{"compound": "NbCdI4", "space_group": "C2/m, monoclinic", "system": "strained +0.75% in shear between [001] and [010]", "method": "HLE17", "density of states within about 0.2 eV of the Fermi level [states/eV per atom]": 0.923}